Calculated properties

r2SCAN on r2SCAN+rVV10 geometries run on 0.25 ML O(hcp)/Ru(0001)-(2×2), surface Ru atom (bonded to O and 9 Ru, and to 2 C of the adsorbate; 0.9 Å below the adsorbate-free surface's top heavy atom; one of 3 alike) beside intact adsorbed benzene, coverage 0.99 × 10¹⁴ cm⁻² finished: Bader charge on Ru in the ground state = 0.28 e, net Bader charge of the core-ionized ruthenium atom, core-hole charge included = -0.03 e
r2SCAN on r2SCAN+rVV10 geometries run on bare RuAl(110), surface Ru atom (bonded to 6 Al and 4 Ru, and to Si of the adsorbate; 0.1 Å above the adsorbate-free surface's top heavy atom) beside intact adsorbed SiH3, coverage 1.00 per nm² (remark: partly dissociated, with a bond stretched by over 18%; at best metastable, as a reacted form is lower) finished: Bader charge on Ru in the ground state = -1.61 e, net Bader charge of the core-ionized ruthenium atom, core-hole charge included = -1.49 e